Simulation summary

crystal & case & functional & remark & result \\
\hline
orthorhombic (Pca2_1) Hf$_{0.5}$Zr$_{0.5}$O$_2$(001) ferroelectric capacitor with Ti-terminated TiN(111) electrodes at zero bias & 8 cation planes thick, ordered alloy, rock-salt TiN strained to fit the film, abrupt single-domain model, polarization counted from cubic fluorite, polarized from bottom to top, with one O moved from the film's outermost layer into the electrode at the top interface, one per 79 Å², neutral cell, planes counted from the interface that the polarization points away from & r2SCAN+rVV10 & not checked against measurements; an electrode reconstructed; the defect may be spread over several sites; the film became distorted at an interface & change in band position relative to the Fermi level in cation plane 7 on introducing the defect 0.35 eV; change in band position relative to the Fermi level in cation plane 8 on introducing the defect 0.15 eV \\
amorphous HfO$_2$ film on amorphous SiO$_2$ & Hf atom (bonded to 6 O at 2.01 to 2.21 Å; bonded to the added O; 1.4 Å into the amorphous HfO2 from the interface) at interstitial O (charge +2; 1.8 Å into the amorphous HfO2 from the interface) in a stack & PBEsol ΔSCF on HSE06 geometries & atoms' shifts narrowly missed their lab check; one small model of the interface; includes a wider rearrangement of the stack; atoms move off their sites; the frozen core made Hf's shifts 21% too large in test molecules & Hf 4f chemical shift from the average binding energy in the bulk-like region of the amorphous HfO$_2$ in the absence of the defect 0.51 eV; hafnium 4f chemical shift excluding final-state screening, referred to the average photoemission line inside the amorphous HfO$_2$ film without the defect 0.36 eV; Hf 4f final-state shift, referenced to the mean peak position in the interior of the pristine amorphous HfO$_2$ 0.15 eV \\